r2SCAN+rVV10 predicts that K$_{2}$SnZn in P6$_{3}$/mmc has a magnetization M of 0.00 μB per atom.